rev-vdW-DF2 run on tetragonal Hf-Cu compound Hf3Cu(110) surface (P4/mmm), 8.8-Å-thick slab (remark: doubtful) finished: near-Fermi-level density of states (DOS, window half-width ≈ 0.2 eV) = 1.239 states/eV per atom
r2SCAN run on monoclinic zirconium palladium selenide (Zr2PdSe6) (C2/m), (001) face, 10.1-Å-thick slab finished: near-Fermi-level density of states (DOS, window half-width ≈ 0.2 eV) = 0.613 states/eV per atom
HSE06 run on orthorhombic hafnium tantalum molybdenum silicide (Hf2TaMoSi2) (Pmc21), (010) face, 16.5-Å-thick slab finished: near-Fermi-level density of states (DOS, window half-width ≈ 0.2 eV) = 0.316 states/eV per atom
optB88-vdW run on GeSSe (Pmm2), sheet, 3 layers finished: near-Fermi-level density of states (DOS, window half-width ≈ 0.2 eV) = 0.124 states/eV per atom
HSE12s run on beta-Cr2N(10-10) surface (P-31m), 8.2-Å-thick slab (remark: doubtful: the cells may be in different spin or electronic states, so their differences needn't come from the stated change) finished: near-Fermi-level density of states (DOS, window half-width ≈ 0.2 eV) = 0.370 states/eV per atom
LDA+U run on CuO2 (R-3m), sheet, 2 layers finished: near-Fermi-level density of states (DOS, window half-width ≈ 0.2 eV) = 1.162 states/eV per atom
PBEsol run on hexagonal AlC2Cr4Ge(11-20) surface (P-6m2), 7.1-Å-thick slab finished: near-Fermi-level density of states (DOS, window half-width ≈ 0.2 eV) = 0.806 states/eV per atom, spin polarization near EF = 9.67 %, maximum atom-resolved spin moment = 1.859 Bohr magnetons
PBEsol run on Ti-In compound Ti4In3, film, in (0001) orientation,, thickness ≈ 12 Å, indexed as {0001} in the underlying hexagonal cell finished: near-Fermi-level density of states (DOS, window half-width ≈ 0.2 eV) = 1.329 states/eV per atom
BEEF-vdW run on tetragonal U-Ir-Sn compound U2Ir2Sn(100) surface (P4/mbm), 11.4-Å-thick slab finished: near-Fermi-level density of states (DOS, window half-width ≈ 0.2 eV) = 1.907 states/eV per atom, spin polarization near EF = 64.80 %, maximum atom-resolved spin moment = 2.394 Bohr magnetons
LDA run on tetragonal Cr-Ga compound Cr4Ga(110) surface (I4/m), 9.0-Å-thick slab finished: near-Fermi-level density of states (DOS, window half-width ≈ 0.2 eV) = 0.729 states/eV per atom
PBEsol run on Sc2SeS (R3m), (11-20) surface, 5.5 Å film finished: near-Fermi-level density of states (DOS, window half-width ≈ 0.2 eV) = 0.669 states/eV per atom
r²SCAN+SOC run on tetragonal Ti-Nb-Ru compound Ti2NbRu3 (P4/mmm) finished: near-Fermi-level density of states (DOS, window half-width ≈ 0.2 eV) = 0.523 states/eV per atom
r2SCAN run on Ca2Pd2Cu (Immm), (100) surface, 4.2 Å film (remark: doubtful) finished: near-Fermi-level density of states (DOS, window half-width ≈ 0.2 eV) = 0.513 states/eV per atom
HSE06+D3(BJ) run on HfZrTaS6 (Cm), sheet, 2 layers finished: near-Fermi-level density of states (DOS, window half-width ≈ 0.2 eV) = 0.216 states/eV per atom
vdW-DF-cx run on rhombohedral Ir-Rh-Pt compound IrRh2Pt(11-20) surface (R-3m), 5.4-Å-thick slab finished: near-Fermi-level density of states (DOS, window half-width ≈ 0.2 eV) = 1.948 states/eV per atom
r2SCAN run on tetragonal barium silver gallium germanide (BaAg2GaGe) (P4/nmm), (100) face, 6.8-Å-thick slab (remark: doubtful) finished: near-Fermi-level density of states (DOS, window half-width ≈ 0.2 eV) = 0.583 states/eV per atom
PBEsol run on trigonal Co-Ni-Al compound Co2NiAl3(11-20) surface (P3m1), 5.4-Å-thick slab finished: near-Fermi-level density of states (DOS, window half-width ≈ 0.2 eV) = 0.747 states/eV per atom, spin polarization near EF = -32.69 %, maximum atom-resolved spin moment = 1.611 Bohr magnetons
LDA run on L12 Cu3Pt (remark: doubtful) finished: near-Fermi-level density of states (DOS, window half-width ≈ 0.2 eV) = 0.488 states/eV per atom
r²SCAN+D3(BJ) run on monoclinic hafnium tantalum telluride (HfTa2Te6) (C2/m), freestanding sheet, thickness 1 layer finished: near-Fermi-level density of states (DOS, window half-width ≈ 0.2 eV) = 0.606 states/eV per atom
PBEsol run on monoclinic La-Rh-Zn compound La2Rh2Zn(001) surface (C2/c), 11.5-Å-thick slab finished: near-Fermi-level density of states (DOS, window half-width ≈ 0.2 eV) = 0.649 states/eV per atom
HISS run on ThSb, (110) film, about 11 Å thick finished: near-Fermi-level density of states (DOS, window half-width ≈ 0.2 eV) = 0.605 states/eV per atom
HSE06 run on hexagonal Rh-Zn-Al compound RhZn2Al6(10-10) surface (P-62m), 6.1-Å-thick slab finished: near-Fermi-level density of states (DOS, window half-width ≈ 0.2 eV) = 0.330 states/eV per atom
r2SCAN run on orthorhombic Zr-Pd-Au compound Zr2Pd2Au(001) surface (Cmcm), 7.3-Å-thick slab finished: near-Fermi-level density of states (DOS, window half-width ≈ 0.2 eV) = 0.699 states/eV per atom
PBEsol run on CrFe2Pd8 (C2/m), (001) surface, 11.6 Å film (remark: not the ground state) finished: near-Fermi-level density of states (DOS, window half-width ≈ 0.2 eV) = 1.101 states/eV per atom, spin polarization near EF = 0.03 %, maximum atom-resolved spin moment = 3.357 Bohr magnetons
r2SCAN run on hexagonal zirconium cobalt carbide (ZrCoC) (P-62m), (10-10) face, 5.1-Å-thick slab finished: near-Fermi-level density of states (DOS, window half-width ≈ 0.2 eV) = 0.466 states/eV per atom, maximum atom-resolved spin moment = 1.664 Bohr magnetons
PBEsol run on Ba3Au4 (Immm), (010) surface, 11.7 Å film finished: near-Fermi-level density of states (DOS, window half-width ≈ 0.2 eV) = 0.546 states/eV per atom
HSE06 run on orthorhombic Sr-Ir-Au-In compound Sr2IrAuIn4(010) surface (Amm2), 11.2-Å-thick slab finished: near-Fermi-level density of states (DOS, window half-width ≈ 0.2 eV) = 0.526 states/eV per atom
HSE06 run on hexagonal PoTi (P63/mmc) finished: near-Fermi-level density of states (DOS, window half-width ≈ 0.2 eV) = 0.497 states/eV per atom, mean Fermi velocity ⟨vF⟩ = 2.389 10⁵ m/s
HSE06 run on NiAs-type AlP (P63/mmc), (10-10) surface, 18.6 Å film finished: near-Fermi-level density of states (DOS, window half-width ≈ 0.2 eV) = 0.089 states/eV per atom
HISS run on tetragonal C2NZr6(100) surface (P42/mnm), 10.8-Å-thick slab finished: near-Fermi-level density of states (DOS, window half-width ≈ 0.2 eV) = 0.448 states/eV per atom
BEEF-vdW run on orthorhombic Ti-In compound TiIn2(100) surface (Cmmm), 8.5-Å-thick slab finished: near-Fermi-level density of states (DOS, window half-width ≈ 0.2 eV) = 0.918 states/eV per atom
LDA run on Fe-Pt-Au compound FePt2Au, film, in (11-20) orientation,, approximately 8 Å thick finished: near-Fermi-level density of states (DOS, window half-width ≈ 0.2 eV) = 0.784 states/eV per atom, spin polarization near EF = -36.91 %, maximum atom-resolved spin moment = 3.129 Bohr magnetons